Computed values

Compound, System, Method, Remark, ²⁷Al isotropic hyperfine coupling constant [MHz], b(²⁷Al) = (A∥ − A_iso)/2 [MHz]
alpha-Al2O3, "antimony incorporated on the aluminum sublattice (Sb_Al), charge -3, spin 1/2, about C1 symmetry, nucleus: Al with 6 O at 1.86 to 2.06 Å, 2.75 Å from the atom with the most spin", r²SCAN on HSE06 geometries, this charge is never the stable one; the isotropic part lacks core polarization, 105, 8.58
AlN, "phosphorus incorporated on the nitrogen sublattice (P_N), charge +3, spin 1/2, about C1 symmetry, nucleus: Al with 3 N at 1.83 to 1.85 Å and 1 P at 2.51 Å, 2.51 Å from the atom with the most spin", HSE06 hybrid DFT, "a lower, rearranged state exists; the isotropic part lacks core polarization", -4.02, 7.35
α-quartz SiO2, "arsenic incorporated on the silicon sublattice adjacent to aluminum incorporated on the silicon sublattice (As_Si–Al_Si), charge -1, spin 1/2, about C1 symmetry, nucleus: Al with 4 O at 1.72 to 1.75 Å, part of the defect, 3.15 Å from the atom with the most spin", r²SCAN on HSE06 geometries, this charge is never the stable one; the isotropic part lacks core polarization, -1.99, -0.27